First-principles data

Compound & Symmetry & System & Theory & Remark & Result \\
\hline
Sc at the coincidence boundary between Mo (110) and Ru (0001) & - & area per solute 1.05 nm², surface cell ratio 15:16, relative rotation 24.7°, residual Ru strain 3% / 0.9% & RPBE & the same calculation in r2SCAN missed its lab check; an idealized interface, with no sites tried inside the Ru & Rice-Wang ΔW$_{sep}$ per solute, solute retained on the cleaved Mo surface (< 0 embrittling) -0.67 eV \\
SiHI2 adsorbed on Si-terminated IrSi(011) (axes b < a < c) precovered with 2.5 CH2CHCH2 per nm² & - & slab area 1.57 × 10⁻¹⁴ cm² per cell & rev-vdW-DF2 & this method missed its lab check on clean surfaces; the layer rearranges into a higher form than its reference, and a lower one may exist & formation energy taking HI(g), SiH$_{4}$(g) and H$_{2}$(g) as reference states -2.97 eV \\
reaction AlH(CH$_{3}$)$_{2}$* → Al(CH$_{3}$)$_{2}$* + H* on Al-terminated Al$_{3}$Ti(110) precovered with 3.6 N(CH$_{3}$)$_{2}$ per nm² & - & slab area 1.4 × 10⁻¹⁴ cm² per cell & r2SCAN+rVV10//rev-vdW-DF2 & the same calculation in rev-vdW-DF2 missed its lab check on clean surfaces' barriers; the layer rearranges into a higher form than its reference, and a lower one may exist; only an estimate, as no saddle converged; it binds differently on the clean surface; the top lies below the separated reactants or products & transition-state destabilization relative to the clean surface, both energies referenced to the gas (positive = less stable) -0.07 eV \\
Be and Ti co-doped wurtzite AlN (16.7% and 16.7% of cation sites, respectively) & - & stress-free, single Al$_{32}$Be$_{8}$Ti$_{8}$N$_{48}$ special quasirandom structure, collective polarization reversal through the hexagonal-BN-like intermediate & DFT-PBEsol & not checked against measurements & activation barrier for ferroelectric switching 104.2 meV per formula unit; reaction energy of polarization switching, E$_{final}$ − E$_{initial}$, without dopant rearrangement 0.1 meV per formula unit; spontaneous polarization P$_{s}$ (half the switched charge along c) 127.3 μC cm⁻² \\
m-O$_{2}$Zr & - & $\mathrm{Ta_{Zr}}$–$\mathrm{Al_{Zr}}$ complex, charge -1, spin 1/2, about C1 symmetry, nucleus: Ta with 7 O at 2.02 to 2.23 Å, part of the defect and with the most spin & DFT-HSE06 & transition-metal guests' couplings missed their lab check; much of the isotropic part may be the PAW potential's error; the PAW potential made test molecules' isotropic parts too large; the orbital term is left out, and may be large; the isotropic part lacks core polarization; in a test radical the isotropic part was over 25% off the all-electron value & smallest-magnitude principal value of the ¹⁸¹Ta hyperfine coupling tensor -257 MHz; tantalum-181 hyperfine A-tensor principal value of intermediate magnitude -451 MHz; ¹⁸¹Ta A-tensor principal component with the largest absolute value -492 MHz \\
Pca2₁ ZrO$_{2}$ with 6.25% Lu on cation sites, compensated by vacancies on 1.56% of O sites & - & (111) layer under equibiaxial strain of 0%, one Zr$_{30}$Lu$_{2}$O$_{63}$ special quasi-random cell, domain-wall-free switching through Pbcm with oxygen displaced across the cation layers & DFT (LDA) & the same calculation in r2SCAN+rVV10 missed its lab check; real films switch at far lower fields & intrinsic switching field from the maximum slope of the energy path, forward 17.1 MV/cm; intrinsic E$_{c}$ from the steepest slope of the path (backward) 15.9 MV/cm \\
amorphous In-Zn-O with In:Zn = 2:1 & - & O atom (bonded to 2 In and 2 Zn at 1.98 to 2.26 Å), quenched, defect-free, sample ID 6 & DFT-r2SCAN & such values missed their lab check; a learned potential made the glass & ¹⁷O C_Q -3.49 MHz; asymmetry parameter of the nuclear quadrupole interaction 0.39 \\
GaSb & - & $\mathrm{Ga_{Sb}}$, spin state with total moment 0 μB for defect charge 0 and 1 μB for defect charge -1 & DFT-HSE06 & the spin is unsure; depends on the cell's size; from an extrapolated curve; such barriers missed their lab check, and real ones can be far lower & electron capture barrier E$_{b}$ (classical, CCD, initial charge state q = 0) 0.89 eV; classical h⁺ capture barrier (CCD curve crossing, q$_{initial}$ = -1) 0.04 eV \\
Ru(dmbd)(CO)3 adsorbed on Ru(10-15) precovered with 5.9 NH per nm² & - & 1.69 nm² cell, dmbd: 2,3-dimethylbutadiene & rev-vdW-DF2 & this method missed its lab check on clean surfaces; the layer rearranges into a higher form than its reference, and a lower one may exist; an adsorbed state may be short-lived; the search may have missed a lower arrangement of the layer & adsorption energy ΔE$_{ads}$ (exothermic negative) -3.04 eV \\
initially clean Rh(111) after adsorption of 12.1 I atoms per nm² & - & periodic surface cell, 0.75 nm² in area & r2SCAN+rVV10 & a rebuilt layer, which a real surface needn't reach; r2SCAN+rVV10's magnetism here may be an artefact; this method missed its lab check on level shifts & work function Φ 6.05 eV; Φ(modified) − Φ(unmodified) 0.81 eV \\
the aqueous conversion of [Ni(NH3)4(H2O)2]³⁺ (octahedral, doublet) to [Ni(NH3)4(H2O)2]³⁺ (octahedral, quartet) & - & - & ωB97M-V/SMD//B3LYP-D4 with no outer waters & not checked against measurements & standard Gibbs free energy change at 25 °C 120.7 kJ/mol \\
beta-N$_{4}$Si$_{3}$ & - & $\mathrm{Ir_{i}}$, charge -2, spin 1/2, about C3h symmetry, nucleus: Si with 4 N at 1.73 to 1.75 Å, 3.09 Å from the atom with the most spin, mean of 6 alike & DFT-HSE06 & this charge is never the stable one; the isotropic part lacks core polarization & smallest-magnitude principal value of the ²⁹Si hyperfine tensor 1.47 MHz; median-magnitude eigenvalue of A(²⁹Si) 2.43 MHz; largest-magnitude principal value of the ²⁹Si hyperfine tensor 2.54 MHz \\
4H-SiC & P63mc & Mg on Si's site next to interstitial C, on the quasi-cubic site of Si, net spin 1 μB at charge +1 and 0 μB at charge 0, in a metastable form at charge +1 & DD-r2SCAN + one-dimensional multiphonon theory with HSE06 coupling & from an extrapolated curve; near or past the s-wave limit, so it only shows fast capture; such values missed their lab check badly, and real capture can be far faster & σ$_{p}$(T = 300 K) for direct multiphonon capture of a hole at a defect of charge 0 4.3e-14 cm² \\
F-terminated Si(100)-(2×1) (one F per dimer atom) & - & Al atom (bonded to 3 Cl, and to F of the surface) of intact adsorbed AlCl3, at a coverage of 0.85/nm² & PBEsol ΔSCF on r2SCAN+rVV10 geometries & not checked against measurements; at best metastable, as a reacted form is lower & shift in Al 2p3/2 core ionisation energy relative to aluminum attached to 3 Cl in AlCl$_{3}$ gas -1.33 eV \\
Rh(CH$_{2}$CHCH$_{2}$)(CH$_{2}$CHCH)* dissociation to Rh(CH$_{2}$CHCH$_{2}$)* and CH$_{2}$CHCH* on Al–Rh-terminated RhAl(110) with an adlayer of 11.9 Al atoms nm⁻² & - & slab area 1.01 × 10⁻¹⁴ cm² per cell & harmonic transition-state theory on r2SCAN+rVV10//rev-vdW-DF2 & the same calculation in rev-vdW-DF2 missed its lab check on clean surfaces' barriers; DFT didn't follow the whole path & log10 of the forward rate coefficient in s⁻¹ at 200 °C 9.7; log10 of the forward rate coefficient in s⁻¹ at 300 °C 10.3; log10 of the forward rate coefficient in s⁻¹ at 400 °C 10.7; log10 of the reverse rate constant in s⁻¹ at 300 °C, per site at unit coverages -3.9 \\
gaseous AsH(NEt2)2 & - & name: bis(diethylamino)arsine & ωB97M-V//ωB97X-D3(BJ) & - & positive-ion energy change on relaxing from the neutral's geometry -0.49 eV \\
gas-phase dissociative ionization e⁻ + ZnCl2(NCMe) → ZnCl(NCMe)⁺ + Cl + 2 e⁻ & - & NCMe: acetonitrile & CCSD(T)//ωB97X-D3(BJ) & not checked against measurements & thermochemical reaction threshold ΔE(0 K) 10.39 eV \\
Ge–Si bond oxidation in GeH$_{2}$(SiH$_{3}$)-SiH$_{3}$ (SiGe cluster model) by aqueous Br$_{2}$ & - & oxidation by a one-step mechanism, 1 mol dm⁻³ etchant, 3 explicit water molecules added & ωB97M-V/C-PCM//B3LYP-D4 & this method missed its lab check & ΔG(separated reactants → reactant complex) at 25 °C 62.1 kJ/mol; free-energy barrier from the separated reactants for formation of the Ge–Br and Si–Br bonds with cleavage of the Ge–Si and Br–Br bonds at 25 °C 111.9 kJ/mol; G$_{rel}$ of the product complex (25 °C, reference: infinitely separated reactants) -244.5 kJ/mol \\
amorphous InGaZnO$_{4}$ quenched at 270 K/ps & - & Zn atom (bonded to 5 O; to 4 O without the defect; 2.99 Å from the defect) at an O vacancy with one H 4.0 Å away (charge +1; as H on metal; the missing O was bonded to 1 In and 2 Zn; the metals nearest to the vacant site are Zn at 1.8 Å, In at 2.2 Å, Zn at 2.3 Å, In at 2.8 Å and Ga at 3.1 Å) & LAK on r2SCAN geometries & such values missed their lab check; a learned potential made the glass; includes a lasting rearrangement of the glass & nuclear quadrupole coupling constant C_Q of ⁶⁷Zn -28.3 MHz \\
calcium-doped wurtzite Zn$_{0.67}$Mg$_{0.33}$O (8.33% of cation sites) & - & stress-free, single Zn$_{28}$Mg$_{16}$Ca$_{4}$O$_{48}$ special quasirandom structure, collective polarization reversal through the hexagonal-BN-like intermediate & r2SCAN+rVV10 & this method missed its lab check; real films switch at far lower fields & intrinsic switching field from the maximum slope of the energy path, forward 9.3 MV/cm; intrinsic E$_{c}$ from the steepest slope of the path (backward) 9.7 MV/cm \\
carbon on the oxygen site with added hydrogen near the interface of a-Al$_{2}$O$_{3}$ on a-InGaZn$_{4}$O$_{7}$ & - & d$_{int}$ = 1.9 Å (in a-InGaZn$_{4}$O$_{7}$, from interface #1) & HISS & one site in one model; shallow levels aren't counted; the passivant doesn't stay bonded at the defect; includes a wider rearrangement of the stack & most stable defect charge state with the Fermi energy at the amorphous InGaZn$_{4}$O$_{7}$ valence-band edge 7 e; stable charge state at the CBM of amorphous InGaZn$_{4}$O$_{7}$ -1 e \\
amorphous In-Zn oxide (In:Zn = 5:1) & - & O atom (bonded to 3 In; 3.43 Å from the defect) at an O vacancy holding one H (charge +1; as H on metal; the missing O was bonded to 3 In; nearest metals In at 2.1 Å, In at 2.3 Å, In at 2.4 Å, Zn at 3.1 Å and In at 3.8 Å) & DFT-r2SCAN & not checked against measurements; a learned potential made the glass; without the cell's charged background, about 0.2 eV higher per unit of positive charge; with the core hole its sign may differ & O 1s BE shift (initial state only) vs. mean O BE of the defect-free film 0.18 eV; initial-state contribution to the O 1s binding energy shift, referenced to the same atom with no defect present 0.00 eV \\
HfO$_{4}$Zr & P2$_{1}$ & $\mathrm{Ag_{Hf}}$, alloy with ordered site occupancies & DD-RSH-CAM & - & nearest-neighbour Ag–O distance, charge state +1 1.98 Å; displacement of Ag from the lattice site in charge state +1 0.23 Å; nearest-neighbour Ag–O distance, charge state 0 1.98 Å; displacement of Ag from the lattice site in charge state 0 0.24 Å; nearest-neighbour Ag–O distance, charge state -1 2.10 Å; displacement of Ag from the lattice site in charge state -1 0.23 Å \\
B$_{2}$Zr & P6/mmm & $\mathrm{Re_{Zr}}$, chemical potentials bounded by the elemental phases or spontaneous vacancy formation, competing compounds not considered & optB86b-vdW on r2SCAN geometries & not checked against measurements; may not be converged with the cell's size & solution energy of Re under Zr-rich conditions, relative to bulk Re 3.94 eV; solution energy of Re under B-rich conditions, relative to bulk Re 0.78 eV \\
SiH$_{2}$Cl$_{2}$ on OH/H-terminated AlN(10$\bar{1}$0), one OH per top Al and one H per top N & - & molecular adsorption, coverage 1.08 nm⁻² & r2SCAN+rVV10 & the surface is metastable, as it has a lower form & surface deformation energy 1.03 eV; E(adsorbate in adsorbed geometry) − E(relaxed free adsorbate) 2.54 eV; interaction energy of the deformed adsorbate and surface -4.19 eV; nonlocal dispersion contribution to the adsorption energy -0.36 eV; ΔZPE of adsorption 0.04 eV; highest harmonic wavenumber of the adsorbate 2313 cm⁻¹ \\
monoclinic HfO$_{2}$ & - & $\mathrm{Zr_{Hf}}$–$\mathrm{Ta_{Hf}}$ complex, charge -1, spin 1, about C1 symmetry, nucleus: Zr with 7 O at 2.06 to 2.29 Å, part of the defect, 3.33 Å from the atom with the most spin & PBEsol on HSE06 geometries & hardly checked against measurements for such a metal; the isotropic part lacks core polarization & b(⁹¹Zr) (axial hf coupling, A∥ = a + 2b) 1.62 MHz \\
OH-terminated α-Al$_{2}$O$_{3}$(0001) with 15.3 bridging OH per nm² & - & one impact of a neutral 50 eV Ar atom, perpendicular incidence, path 1.44 Å from H lying 0.8 Å above the top and 0.95 Å from O lying at the top itself, slab temperature 0 K, depths referenced to the highest host atom, positive downward & r2SCAN molecular dynamics & the total energy wasn't well conserved; one trajectory, not a mean & potential energy gain after 301 fs 15.39 eV; potential energy gain after 423.5 fs 11.67 eV \\
adsorbed SiHCl$_{3}$ on the mixed Co/Si-terminated (100) surface of CoSi with an ethylcyclopentadienyl (EtCp) precoverage of 1.9 per nm² & - & slab area 1.56 × 10⁻¹⁴ cm² per cell & optB88-vdW//rev-vdW-DF2 & the same calculation in rev-vdW-DF2 missed its lab check on clean surfaces; it may split as it lands & adsorption energy ΔE$_{ads}$ (exothermic negative) -0.74 eV \\
cleavage of the Si–N bond of the silicon nitride cluster model SiF$_{3}$-NHSiH$_{3}$ by HF in aqueous solution & - & 1 extra explicit H2O, etchant concentration 1 mol/L, stepwise via adduct & LC-ωPBE-D3(BJ)/SMD//B3LYP-D4 & this method missed its lab check & G$_{rel}$ of the 3rd intermediate (adduct, T = 25 °C, zero at isolated reactants) -42.3 kJ/mol; G$_{rel}$ of the product complex (25 °C, reference: infinitely separated reactants) -60.9 kJ/mol \\
amorphous Ga-Zn-O with Ga:Zn = 1:1 & - & Ga atom (bonded to 4 O at 1.80 to 1.88 Å) (the lower in coupling of 2 such), quenched, defect-free, sample ID 6 & HSE06 on r2SCAN geometries & such values missed their lab check; a learned potential made the glass & ⁷¹Ga quadrupolar coupling constant C_Q -15.4 MHz \\
gaseous SiCl(OMe)3 & - & name: chlorotrimethoxysilane & G0W0@ωB97X-D3(BJ)//ωB97X-D3(BJ) & - & binding energy of occupied level 7, counted from the highest, with levels of like energy grouped 15.4 eV; binding energy of occupied level 8, counted from the highest, with levels of like energy grouped 15.6 eV; binding energy of occupied level 9, counted from the highest, with levels of like energy grouped 16.0 eV; binding energy of occupied level 10, counted from the highest, with levels of like energy grouped 16.3 eV; binding energy of occupied level 11, counted from the highest, with levels of like energy grouped 16.9 eV; binding energy of occupied level 12, counted from the highest, with levels of like energy grouped 18.3 eV \\
YF3(010) & - & ligand transfer F* + Sn(acac)2 → acac* + SnF(acac), which hands acac to a top Y atom (originally bonded to 8 F), 1.66 nm² cell & transition-state theory on rev-vdW-DF2//r2SCAN+rVV10 & r2SCAN+rVV10 missed its lab check on barriers; a lower path may exist; the products lie above the transition state & log10 k$_{f}$ (s⁻¹) at 150 °C, from an intermediate over the barrier 8.1; log10 k$_{f}$ (s⁻¹) at 250 °C, from an intermediate over the barrier 8.9; log10 k$_{f}$ (s⁻¹) at 350 °C, from an intermediate over the barrier 9.5 \\